cubic ordered FeGa0.5Al0.5 (Fm-3m, #225), neutral antisite iron on the aluminum sublattice (Fe_Al), supercell size: 32 atoms; PBEsol+DMFT; largest long-lived d-shell local moment in the paramagnetic state 2.186 Bohr magnetons; maximum short-time (τ = 0) d-shell moment 2.519 Bohr magnetons
tetragonal MnGaGe (P4/nmm, #129), rhenium substitutional on gallium (Re_Ga), 1/8 substitution; PBEsol+DMFT; largest long-lived d-shell local moment in the paramagnetic state 2.769 Bohr magnetons; maximum short-time (τ = 0) d-shell moment 3.124 Bohr magnetons
monoclinic Ba2NbN3 (C2/c, #15); PBEsol+DMFT; largest long-lived d-shell local moment in the paramagnetic state 0.058 Bohr magnetons; maximum short-time (τ = 0) d-shell moment 1.582 Bohr magnetons
orthorhombic Co4Ni (0 0 1) (Immm, #71), 6.1-Å-thick slab; PBEsol+DMFT; largest long-lived d-shell local moment in the paramagnetic state 1.306 Bohr magnetons; maximum short-time (τ = 0) d-shell moment 1.784 Bohr magnetons; quasiparticle mass renormalisation 2.958
RhNiCu2 (I-4m2), (100) surface, 3.6 Å film; PBEsol+DMFT; largest long-lived d-shell local moment in the paramagnetic state 0.427 Bohr magnetons; maximum short-time (τ = 0) d-shell moment 1.179 Bohr magnetons; quasiparticle mass renormalisation 1.763
tetragonal YNi4As2 (P4_2/mnm, #136), neutral yttrium vacancy (V_Y), supercell size: 28 atoms; PBEsol+DMFT; largest long-lived d-shell local moment in the paramagnetic state 0.117 Bohr magnetons; maximum short-time (τ = 0) d-shell moment 1.014 Bohr magnetons
ZnCrPO5 (P-1), neutral O vacancy (site 1 of 3), 32-atom cell; PBEsol+DMFT; largest long-lived d-shell local moment in the paramagnetic state 3.115 Bohr magnetons; maximum short-time (τ = 0) d-shell moment 3.259 Bohr magnetons
cubic Sr3Nb4O12 (Im-3, #204); PBEsol+DMFT; largest long-lived d-shell local moment in the paramagnetic state 0.117 Bohr magnetons; maximum short-time (τ = 0) d-shell moment 1.419 Bohr magnetons
cubic NaCrF6 (0 0 1) (Fm-3m, #225), 4.1-Å-thick slab; PBEsol+DMFT; largest long-lived d-shell local moment in the paramagnetic state 1.089 Bohr magnetons; maximum short-time (τ = 0) d-shell moment 1.722 Bohr magnetons
tetragonal Fe4NiAl5 (P4/mmm, #123); PBEsol+DMFT; largest long-lived d-shell local moment in the paramagnetic state 0.646 Bohr magnetons; maximum short-time (τ = 0) d-shell moment 1.750 Bohr magnetons
wurtzite MgTe (P63mc), Mo substituting for Mg, 1 in 24; PBEsol+DMFT; largest long-lived d-shell local moment in the paramagnetic state 3.702 Bohr magnetons; maximum short-time (τ = 0) d-shell moment 3.818 Bohr magnetons
cubic MgRh2In (1 1 0) (Fm-3m, #225), 4.4-Å-thick slab; PBEsol+DMFT; largest long-lived d-shell local moment in the paramagnetic state 0.144 Bohr magnetons; maximum short-time (τ = 0) d-shell moment 1.104 Bohr magnetons; quasiparticle mass renormalisation 1.260
monoclinic CrRh2Te4 (0 0 1) (C2/m, #12), 5.9-Å-thick slab; PBEsol+DMFT; largest long-lived d-shell local moment in the paramagnetic state 2.670 Bohr magnetons; maximum short-time (τ = 0) d-shell moment 3.072 Bohr magnetons
trigonal Ru2Co5Ni3 (P3m1, #156), iron substitutional on cobalt (Fe_Co) (next to 9 Co and 3 Ru), x_Fe = 6.67%; PBEsol+DMFT; largest long-lived d-shell local moment in the paramagnetic state 1.046 Bohr magnetons; maximum short-time (τ = 0) d-shell moment 2.095 Bohr magnetons
tetragonal Sc2IrRhPt2Zn2 (P-4m2, #115); PBEsol+DMFT; largest long-lived d-shell local moment in the paramagnetic state 0.059 Bohr magnetons; maximum short-time (τ = 0) d-shell moment 1.116 Bohr magnetons; quasiparticle mass renormalisation 1.032
cubic perovskite BaMoO3 (Pm-3m); PBEsol+DMFT; largest long-lived d-shell local moment in the paramagnetic state 0.476 Bohr magnetons; maximum short-time (τ = 0) d-shell moment 1.792 Bohr magnetons
IrNi6Cu (P4/mmm); PBEsol+DMFT; largest long-lived d-shell local moment in the paramagnetic state 0.315 Bohr magnetons; maximum short-time (τ = 0) d-shell moment 1.054 Bohr magnetons
tetragonal Cu2MnSbS4 (I-42m, #121); PBEsol+DMFT; largest long-lived d-shell local moment in the paramagnetic state 4.309 Bohr magnetons; maximum short-time (τ = 0) d-shell moment 4.373 Bohr magnetons
orthorhombic RhPtGe2 (0 1 0) (Pmn2_1, #31), 5.5-Å-thick slab; PBEsol+DMFT; largest long-lived d-shell local moment in the paramagnetic state 0.070 Bohr magnetons; maximum short-time (τ = 0) d-shell moment 1.163 Bohr magnetons; quasiparticle mass renormalisation 1.044
Cu3Au-type PtNi3 (3 1 1), 5.4-Å-thick slab; PBEsol+DMFT; largest long-lived d-shell local moment in the paramagnetic state 0.798 Bohr magnetons; maximum short-time (τ = 0) d-shell moment 1.063 Bohr magnetons; quasiparticle mass renormalisation 3.639
tetragonal Hf2MnIr (P4/mmm, #123); PBEsol+DMFT; largest long-lived d-shell local moment in the paramagnetic state 0.126 Bohr magnetons; maximum short-time (τ = 0) d-shell moment 1.719 Bohr magnetons; quasiparticle mass renormalisation 1.085
beta-Y2Si2O7 (C2/m), Nb substituting for Si, 1 in 6; PBEsol+DMFT; largest long-lived d-shell local moment in the paramagnetic state 0.866 Bohr magnetons; maximum short-time (τ = 0) d-shell moment 1.501 Bohr magnetons
cubic CrIr3 (Pm-3m, #221); PBEsol+DMFT; largest long-lived d-shell local moment in the paramagnetic state 1.107 Bohr magnetons; maximum short-time (τ = 0) d-shell moment 2.309 Bohr magnetons
C54 titanium disilicide (Fddd, #70); PBEsol+DMFT; largest long-lived d-shell local moment in the paramagnetic state 0.079 Bohr magnetons; maximum short-time (τ = 0) d-shell moment 1.637 Bohr magnetons; quasiparticle mass renormalisation 1.095
tetragonal ScFe2Pt9 (P4/mmm, #123), neutral platinum vacancy (V_Pt) (site 3 of 4), supercell size: 24 atoms; PBEsol+DMFT (remark: not the ground state); largest long-lived d-shell local moment in the paramagnetic state 2.936 Bohr magnetons; maximum short-time (τ = 0) d-shell moment 3.066 Bohr magnetons
RhNi3, (100) film, about 8 Å thick ({0001} on the underlying hexagonal axes), with Fe for the outermost Ni; PBEsol+DMFT; largest long-lived d-shell local moment in the paramagnetic state 2.530 Bohr magnetons; maximum short-time (τ = 0) d-shell moment 2.781 Bohr magnetons
tetragonal GdFe2B2 (1 0 1) (I4/mmm, #139), 6.7-Å-thick slab; PBEsol+DMFT; largest long-lived d-shell local moment in the paramagnetic state 1.165 Bohr magnetons; maximum short-time (τ = 0) d-shell moment 1.974 Bohr magnetons
FeCo2InN (P4/mmm), P substituting for N, 1 in 6; PBEsol+DMFT; largest long-lived d-shell local moment in the paramagnetic state 1.563 Bohr magnetons; maximum short-time (τ = 0) d-shell moment 2.190 Bohr magnetons
hexagonal MoVS3Te (P-6m2, #187); PBEsol+DMFT; largest long-lived d-shell local moment in the paramagnetic state 0.539 Bohr magnetons; maximum short-time (τ = 0) d-shell moment 1.832 Bohr magnetons
half-Heusler ZrNiBi; PBEsol+DMFT; largest long-lived d-shell local moment in the paramagnetic state 0.035 Bohr magnetons; maximum short-time (τ = 0) d-shell moment 0.967 Bohr magnetons
ScCoGa3 (Pm-3m); PBEsol+DMFT; largest long-lived d-shell local moment in the paramagnetic state 0.203 Bohr magnetons; maximum short-time (τ = 0) d-shell moment 1.409 Bohr magnetons
MnCo2PdNi4 (Pmmm); PBEsol+DMFT; largest long-lived d-shell local moment in the paramagnetic state 3.191 Bohr magnetons; maximum short-time (τ = 0) d-shell moment 3.446 Bohr magnetons